Calculated properties

Within r2SCAN+rVV10//rev-vdW-DF2, BHCl₂(a) → BHCl(a) + Cl(a) on the Mo(321) facet (remark: not checked against measurements) is found to have a reaction energy for separately adsorbed reactants and products of -1.41 eV. Within rev-vdW-DF2, the reaction Ru(dmpd)2* → Ru(CH3C(CH2)CHC(CH2)CH2)(dmpd)* + H* on Ru(10-15) (dmpd: 2,4-dimethylpentadienyl) (remark: this method puts whole depositions too far uphill) is found to have a reaction energy for separately adsorbed reactants and products of -1.50 eV.